Simulation summary

compound  space group  case  method  defect acceptor ionization energy EA − EV calculated with HSE06 [eV]
H6PtRb2  P63mc  Ba_Rb  HSE06 hybrid DFT  5.41